DFT results

BaCa$_3$Pd, slab cut parallel to the (10-10) plane, approximately 14 Å thick, indexed in the ordered unit cell, with La on the outermost Ba sites by r2SCAN meta-GGA => E$_{vac}$ − E$_F$ 2.95 eV
La$_2$Ni$_3$Ge (P-6m2), (11-20) surface plane, 8.2 Å thick by HISS => E$_{vac}$ − E$_F$ 3.58 eV
Sc$_5$Co (C2/m), (100) surface plane, 10.1 Å thick by HSEsol => E$_{vac}$ − E$_F$ 3.20 eV
Fe$_2$CoPt (I-4m2), (100) surface plane, 5.4 Å thick by HISS => E$_{vac}$ − E$_F$ 4.28 eV
TiNbC (R3m), (11-20) surface plane, 4.6 Å thick by optPBE-vdW => E$_{vac}$ − E$_F$ 3.54 eV
Ni$_3$Ga$_2$Al (P-3m1), (11-20) surface plane, 8.1 Å thick by r2SCAN+rVV10 => E$_{vac}$ − E$_F$ 4.90 eV
L21 PrAu₂In, (110) face, t_film = 5.0 Å by LDA+U => E$_{vac}$ − E$_F$ 3.87 eV
Mg$_2$ZnSi (Amm2), (010) surface plane, 7.8 Å thick by MS-PBEl => E$_{vac}$ − E$_F$ 3.99 eV